K2In2O2TeS (Pmm2) / SevenNet-0 (machine-learned potential) / arithmetic mean of the Voigt and Reuss shear moduli 5.77 GPa / aggregate Young's modulus Y (VRH) 16.30 GPa / VRH Poisson's ratio 0.412 / v_L (polycrystal) 3.207 km s⁻¹ / transverse elastic wave velocity in the polycrystal 1.238 km s⁻¹ / elastic Debye temperature θ_D 138.4 K
Rb4BeAsP (R3m) / PET-OMAD-S (machine-learned potential) / arithmetic mean of the Voigt and Reuss shear moduli 6.75 GPa / aggregate Young's modulus Y (VRH) 17.70 GPa / C11 26.76 GPa / C12 11.51 GPa / C13 6.98 GPa / C33 36.41 GPa
cadmium mercury zinc sulfide (CdHgZn2S4) (Aem2) / PET-OMAD-S (machine-learned potential) / arithmetic mean of the Voigt and Reuss shear moduli 24.22 GPa / aggregate Young's modulus Y (VRH) 64.86 GPa / Γ-point frequency of the computational cell's topmost phonon branch 317.5 cm⁻¹ / relative energy vs. I-4 ordering 3.697 meV/atom / VRH Poisson's ratio 0.339 / v_L (polycrystal) 4.279 km s⁻¹
CuSbTe3 (Cmc21) / MACE-MPA-0 (machine-learned potential) / arithmetic mean of the Voigt and Reuss shear moduli 10.65 GPa / aggregate Young's modulus Y (VRH) 29.14 GPa / VRH Poisson's ratio 0.368 / v_L (polycrystal) 2.936 km s⁻¹ / transverse elastic wave velocity in the polycrystal 1.341 km s⁻¹ / elastic Debye temperature θ_D 142.0 K
Fe3PtNi12 intermetallic (P4/mmm) / EAM (force field) / arithmetic mean of the Voigt and Reuss shear moduli 70.58 GPa / aggregate Young's modulus Y (VRH) 186.2 GPa / C11 221.5 GPa / C12 147.0 GPa / C13 149.9 GPa / C33 208.7 GPa
Sn7SSe4Te2 (R-3m) / MACE-MPA-0 (machine-learned potential) / arithmetic mean of the Voigt and Reuss shear moduli 20.31 GPa / aggregate Young's modulus Y (VRH) 53.01 GPa / C11 71.47 GPa / C12 28.20 GPa / C13 37.43 GPa / C33 59.29 GPa
Ru2PdNiSiGe3 (P1), P1 order with 50% unlike pairs / PET-OMat-S (machine-learned potential) / arithmetic mean of the Voigt and Reuss shear moduli 63.70 GPa / aggregate Young's modulus Y (VRH) 167.9 GPa / Γ-point frequency of the computational cell's topmost phonon branch 353.5 cm⁻¹ / relative energy vs. Cm ordering -2.064 meV/atom / VRH Poisson's ratio 0.318 / v_L (polycrystal) 5.258 km s⁻¹
Cs6O2ClBr (Cmmm) / DFT-PBEsol / arithmetic mean of the Voigt and Reuss shear moduli 6.50 GPa / aggregate Young's modulus Y (VRH) 17.36 GPa / VRH Poisson's ratio 0.336 / v_L (polycrystal) 2.445 km s⁻¹ / transverse elastic wave velocity in the polycrystal 1.216 km s⁻¹
ZnSiO3 (Pnma) / rigid-ion Morse (force field) / arithmetic mean of the Voigt and Reuss shear moduli 117.2 GPa / aggregate Young's modulus Y (VRH) 302.8 GPa / VRH Poisson's ratio 0.292 / v_L (polycrystal) 8.526 km s⁻¹ / transverse elastic wave velocity in the polycrystal 4.621 km s⁻¹ / elastic Debye temperature θ_D 750.4 K
barium strontium aluminum oxide (BaSrAl4O8) (P-31m) / rigid-ion Morse (force field) / arithmetic mean of the Voigt and Reuss shear moduli 45.54 GPa / aggregate Young's modulus Y (VRH) 118.2 GPa / C11 187.7 GPa / C12 99.78 GPa / C13 57.74 GPa / C33 115.3 GPa
Ga7P3As4 (R3m) / MACE-MPA-0 (machine-learned potential) / arithmetic mean of the Voigt and Reuss shear moduli 38.79 GPa / aggregate Young's modulus Y (VRH) 98.85 GPa / C11 130.7 GPa / C12 47.72 GPa / C13 40.10 GPa / C33 139.1 GPa
niobium indium fluoride (NbInF3) (Pm-3m) / MACE-MPA-0 (machine-learned potential) / arithmetic mean of the Voigt and Reuss shear moduli 13.80 GPa / aggregate Young's modulus Y (VRH) 38.32 GPa / C11 130.6 GPa / C12 20.51 GPa / C44 2.52 GPa / Γ-point frequency of the computational cell's topmost phonon branch 450.4 cm⁻¹
La4GeAsSe2 (P2/m) / PET-OMat-S (machine-learned potential) / arithmetic mean of the Voigt and Reuss shear moduli 33.96 GPa / aggregate Young's modulus Y (VRH) 86.12 GPa / VRH Poisson's ratio 0.268 / v_L (polycrystal) 4.210 km s⁻¹ / transverse elastic wave velocity in the polycrystal 2.370 km s⁻¹ / elastic Debye temperature θ_D 253.9 K
TaRuPd4 intermetallic (F-43m), on the lattice of TaRuNi4 / SevenNet-0 (machine-learned potential) / arithmetic mean of the Voigt and Reuss shear moduli 66.04 GPa / aggregate Young's modulus Y (VRH) 191.3 GPa / C11 746.5 GPa / C12 551.9 GPa / C44 50.71 GPa / VRH Poisson's ratio 0.448
W2Ir3Zn (P4/mmm) / MACE-MPA-0 (machine-learned potential) / arithmetic mean of the Voigt and Reuss shear moduli 156.1 GPa / aggregate Young's modulus Y (VRH) 396.5 GPa / C11 593.1 GPa / C12 142.5 GPa / C13 198.3 GPa / C33 365.9 GPa
Mg2Ti3O8 (C2/m) / DFT (r2SCAN) / arithmetic mean of the Voigt and Reuss shear moduli 45.95 GPa / aggregate Young's modulus Y (VRH) 125.6 GPa / VRH Poisson's ratio 0.366 / v_L (polycrystal) 7.600 km s⁻¹ / transverse elastic wave velocity in the polycrystal 3.490 km s⁻¹
Sr5Bi2OTe (P4/mmm) / SevenNet-0 (machine-learned potential) / arithmetic mean of the Voigt and Reuss shear moduli 11.69 GPa / aggregate Young's modulus Y (VRH) 31.53 GPa / C11 62.13 GPa / C12 25.95 GPa / C13 21.39 GPa / C33 53.50 GPa
Nb3Pt4 intermetallic (I4/mmm) / PET-OMAD-S (machine-learned potential) / arithmetic mean of the Voigt and Reuss shear moduli 59.35 GPa / aggregate Young's modulus Y (VRH) 163.7 GPa / C11 268.9 GPa / C12 256.5 GPa / C13 147.2 GPa / C33 386.8 GPa
Fe2Co4AlIn intermetallic (P4/nmm) / SevenNet-l3i5 (machine-learned potential) / arithmetic mean of the Voigt and Reuss shear moduli 57.87 GPa / aggregate Young's modulus Y (VRH) 158.3 GPa / C11 315.6 GPa / C12 107.5 GPa / C13 178.3 GPa / C33 232.8 GPa
Pb2NbIrO6 (Fm-3m) / SevenNet-l3i5 (machine-learned potential) / arithmetic mean of the Voigt and Reuss shear moduli 63.60 GPa / aggregate Young's modulus Y (VRH) 172.6 GPa / C11 331.1 GPa / C12 134.8 GPa / C44 47.24 GPa / VRH Poisson's ratio 0.356
Na2TiF6 (P-31m), on the lattice of Na2ZrF6 / PET-MAD-S 1.6 (machine-learned potential) / arithmetic mean of the Voigt and Reuss shear moduli 19.09 GPa / aggregate Young's modulus Y (VRH) 47.32 GPa / C11 48.90 GPa / C12 16.15 GPa / C13 20.00 GPa / C33 66.12 GPa
Sc5Ag4Zn (P4/mmm) / PET-OMAD-S (machine-learned potential) / arithmetic mean of the Voigt and Reuss shear moduli 33.45 GPa / aggregate Young's modulus Y (VRH) 88.49 GPa / C11 106.0 GPa / C12 71.03 GPa / C13 72.19 GPa / C33 106.1 GPa
Ta7W intermetallic (R-3m) / SevenNet-l3i5 (machine-learned potential) / arithmetic mean of the Voigt and Reuss shear moduli 25.54 GPa / aggregate Young's modulus Y (VRH) 73.63 GPa / C11 230.6 GPa / C12 186.4 GPa / C13 200.1 GPa / C33 252.2 GPa
TiGeO4 (I-4) / vdW-DF2 / arithmetic mean of the Voigt and Reuss shear moduli 9.89 GPa / aggregate Young's modulus Y (VRH) 22.78 GPa / C11 30.59 GPa / C12 -10.92 GPa / C13 7.66 GPa